Simulation summary

Ti2NbSb [Ama2], under biaxial strain of -2.25% in the (001) plane, other dimensions fixed
functional: OFR2
electronic DOS in a window of about ±0.2 eV centered on the Fermi energy: 1.276 states/eV per atom

Heusler TiRu2Ga [Fm-3m]
functional: hybrid DFT (HSE06)
electronic DOS in a window of about ±0.2 eV centered on the Fermi energy: 0.642 states/eV per atom
mean Fermi velocity ⟨vF⟩: 4.197 10⁵ m/s

Hf2ZrS3Te3 [P3m1]
functional: DFT (LDA)
electronic DOS in a window of about ±0.2 eV centered on the Fermi energy: 0.266 states/eV per atom

L12 TiPd3
functional: DFT (LDA)
electronic DOS in a window of about ±0.2 eV centered on the Fermi energy: 0.555 states/eV per atom
mean Fermi velocity ⟨vF⟩: 2.117 10⁵ m/s

IrCoRhAl4 [Amm2], (001)-plane biaxial strain: -2%
functional: optB86b-vdW
electronic DOS in a window of about ±0.2 eV centered on the Fermi energy: 0.397 states/eV per atom

Ta2Cr3C2N3 [P3m1]
functional: DFT (r2SCAN)
electronic DOS in a window of about ±0.2 eV centered on the Fermi energy: 0.240 states/eV per atom

Ti4Mo3 [Cm]
functional: DFT-PBEsol
electronic DOS in a window of about ±0.2 eV centered on the Fermi energy: 1.178 states/eV per atom

Mg4Sc2N [I4/mmm]
functional: HSE03
electronic DOS in a window of about ±0.2 eV centered on the Fermi energy: 0.799 states/eV per atom

Mg5NiIn [P4/mmm]
functional: rSCAN
electronic DOS in a window of about ±0.2 eV centered on the Fermi energy: 0.377 states/eV per atom

TaMoIr2Co4 [Cmmm], under uniaxial strain of -1.5% in the [001] direction
functional: DFT (r2SCAN)
electronic DOS in a window of about ±0.2 eV centered on the Fermi energy: 0.447 states/eV per atom
spin polarization near the Fermi level: -35.79 %
maximum local spin moment: 0.870 μ_B

Ca2Zn5Al2 [P4/mmm], keeping the Ca2Ag5Al2 lattice
functional: hybrid DFT (HSE06)
remark: doubtful
electronic DOS in a window of about ±0.2 eV centered on the Fermi energy: 0.327 states/eV per atom

Zr2MoCoIr2Si3 [Amm2], on the lattice of Ti2MoCoIr2Si3
functional: DFT (r2SCAN)
electronic DOS in a window of about ±0.2 eV centered on the Fermi energy: 0.593 states/eV per atom

Hf4S [Pm-3m]
functional: r²SCAN+rVV10
electronic DOS in a window of about ±0.2 eV centered on the Fermi energy: 0.551 states/eV per atom

AgAuS2 [C2/m], (010)-plane biaxial strain: +2.25%
functional: r²SCAN+rVV10
electronic DOS in a window of about ±0.2 eV centered on the Fermi energy: 0.078 states/eV per atom
E(ε) − E(0): 4.190 meV/atom
⟨σ∥⟩ (tension positive): 1.460 GPa

W3Mo2N5 [Cm]
functional: DFT (LDA)
electronic DOS in a window of about ±0.2 eV centered on the Fermi energy: 0.529 states/eV per atom

Ta2Pd [I4/mcm], keeping the Ta2Ni lattice
functional: DFT (LDA)
electronic DOS in a window of about ±0.2 eV centered on the Fermi energy: 0.928 states/eV per atom

InBi3Se2Te4 [Imm2]
functional: DFT (r2SCAN)
electronic DOS in a window of about ±0.2 eV centered on the Fermi energy: 0.503 states/eV per atom

V6NiSi [Pm-3]
functional: DFT (r2SCAN)
electronic DOS in a window of about ±0.2 eV centered on the Fermi energy: 1.095 states/eV per atom
spin polarization near the Fermi level: 33.28 %
maximum local spin moment: 0.354 μ_B

LuGeSi [Cmcm]
functional: HISS
electronic DOS in a window of about ±0.2 eV centered on the Fermi energy: 0.300 states/eV per atom

Ni7Si [Fm-3m]
functional: DFT (LDA)
electronic DOS in a window of about ±0.2 eV centered on the Fermi energy: 1.405 states/eV per atom
spin polarization near the Fermi level: -50.39 %
maximum local spin moment: 0.451 μ_B

SrVNiAs2 [I-4m2]
functional: DFT (r2SCAN)
electronic DOS in a window of about ±0.2 eV centered on the Fermi energy: 0.420 states/eV per atom
spin polarization near the Fermi level: 37.39 %
modulus of rigidity (Hill average): 32.03 GPa
VRH Young's modulus: 83.37 GPa
C11: 139.3 GPa
C12: 39.04 GPa

MgZrPt4Ga2 [Amm2], under biaxial strain of +3% in the (001) plane, other dimensions fixed
functional: DFT-PBEsol
electronic DOS in a window of about ±0.2 eV centered on the Fermi energy: 0.367 states/eV per atom
E(ε) − E(0): 31.55 meV/atom
⟨σ∥⟩ (tension positive): 9.739 GPa

In3AuAl3Ge2 [P-62m], +1.2% biaxial strain in the (10-10) plane
functional: DFT (LDA)
electronic DOS in a window of about ±0.2 eV centered on the Fermi energy: 0.390 states/eV per atom

CaCoIn2 [Cmcm]
functional: optPBE-vdW
electronic DOS in a window of about ±0.2 eV centered on the Fermi energy: 0.824 states/eV per atom